With r2SCANh, we obtain for rhombohedral Ba2PdSe [R-3m, #166] a formation energy of -1.45 eV per atom.

With r2SCAN, we obtain for cubic FeNi4Cd [F-43m, #216] a shear modulus of 67 GPa and a Young's modulus of 179 GPa.

Calculations on the orthorhombic Ni5Pt3(141) surface [Immm, #71] with RPBE yield an adsorption energy of H by RPBE of -0.37 eV, an adsorption energy of O by RPBE of 0.42 eV and an adsorption energy of H less that of O by RPBE of -0.80 eV.

Calculations on trigonal Cu2HfI6 [P-3, #147] with r2SCAN+rVV10 yield a density of 5.83 g/cm³, an energy above competing phases of 52 meV/atom and a cohesive energy of 3.23 eV/atom.